- Ba6MgZnO8 [R32]: HSE06 hybrid DFT (remark: doubtful: it includes the strain energy of another functional's geometry) E_mix (ref. Ba3ZnO4 and Ba3MgO4, both R-3c) -0.121 meV per atom